First-principles data

ScAlWO6 in P-31c
functional: DFT (r2SCAN)
density: 6.048 g/cc
⟨dNN⟩: 1.929 Å
lattice parameter along the a axis: 4.943 Å
c: 9.130 Å
mean distance between the scandium site and the 6 closest atoms: 2.143 Å

Pt2Se2ClF3 in P1
functional: rVV10
density: 7.096 g/cc
⟨dNN⟩: 2.085 Å
lattice parameter along the a axis: 3.752 Å
b lattice parameter: 6.418 Å
c: 6.548 Å

HfSnS2Te2 in P3m1
functional: r²SCAN+D3(BJ)
density: 6.276 g/cc
⟨dNN⟩: 2.688 Å
lattice parameter along the a axis: 3.845 Å
c: 12.74 Å
mean distance between the hafnium site and the 3 closest atoms: 2.543 Å

ZrRuCl6 in P31m
functional: r²SCAN+rVV10
density: 3.431 g/cc
⟨dNN⟩: 2.413 Å
lattice parameter along the a axis: 6.208 Å
c: 5.874 Å
mean distance between the chlorine site and the 2 closest atoms: 2.445 Å

Al4BAs3P2 in R3m
functional: DFT (r2SCAN)
density: 3.335 g/cc
⟨dNN⟩: 2.306 Å
lattice parameter along the a axis: 3.839 Å
c: 47.44 Å
mean distance between the phosphorus site and the 4 closest atoms: 2.361 Å

AgCuZn2 in P63/mmc
functional: DFT (r2SCAN)
density: 8.408 g/cc
⟨dNN⟩: 2.548 Å
lattice parameter along the a axis: 4.165 Å
c: 7.945 Å
mean distance between the silver site and the 8 closest atoms: 2.717 Å

Ag10InSn in C2/m
functional: DFT (r2SCAN)
density: 10.01 g/cc
average distance from Sn to its 12 nearest neighbors: 2.966 Å
average distance from In to its 12 nearest neighbors: 2.960 Å

BeHgSn2As4 in I-42m
functional: DFT (r2SCAN)
density: 6.189 g/cc
⟨dNN⟩: 2.404 Å
lattice parameter along the a axis: 5.895 Å
c: 11.53 Å
mean distance between the mercury site and the 4 closest atoms: 2.640 Å